Within rev-vdW-DF2, Al(C2H5)Cl2 on Al-terminated Al3Ti(110) is found to have a shortest Al–Ti bond length between adsorbate and surface of 2.81 angstrom, a shortest Al_ads–Al_surf distance of 2.97 angstrom, a shortest Cl–Al bond length between adsorbate and surface of 2.33 angstrom, an intra-adsorbate Al–C bond length of 1.99 angstrom, a r(C–C) within the adsorbate of 1.53 angstrom and a longest Al–Cl bond in the adsorbed species of 2.44 angstrom.